Calculated properties

amorphous InGaZnO4 of low density (5.24 g/cm³), O atom (bonded to 2 In and 1 Ga at 1.83 to 2.13 Å), defect-free, quenched sample 4 by DFT (r2SCAN) (remark: such values missed their lab check; a learned potential made the glass) => C_Q (e²qQ/h) of ¹⁷O 5.14 MHz, EFG asymmetry parameter η 0.61
cubic diamond (C), diffusion of C-site As via C vacancies, path: the lowest for long-range travel, charge -1 by DFT (PBEsol) (remark: depends on the cell's size; a rival form or path lies close; the same calculation in r2SCAN missed its lab check) => minimum eigenvalue of ΔPij = Pij(saddle) − ⟨Pij(ground state)⟩, averaged over orientations, P being the elastic dipole tensor (positive for expansion) -26.8 eV, middle eigenvalue of ΔP = P_saddle − ⟨P_ground state⟩, with ⟨ ⟩ the average over orientations (positive for lattice expansion) 23.6 eV, ΔP_max, largest principal elastic dipole of the transition state after subtracting the orientation-averaged ground-state dipole (positive for dilatation of the crystal) 44.2 eV
Ge:Bi (Fd-3m, [Bi] = 3.4×10²⁰ cm⁻³, 0.781% of Ge sites), periodically doped with neutral impurities, r2SCAN cell parameters from before doping, excluding SOC, CB edge read at the L point by HSE06 on r2SCAN geometries (remark: not checked against measurements) => n/ND 1
monoclinic HfO2 (P2_1/c), complex formed by Si incorporated on the Hf sublattice and H in an interstitial position, C1-symmetric defect with net charge +1 by DFT (r2SCAN) => H-O bond distance at the defect site 0.986 Å, d(H···O) from the defect H to the closest acceptor it faces 1.735 Å, average Si–O bond length over 3 bonds to the defect Si 1.641 Å, total spin magnetic moment 0 μ_B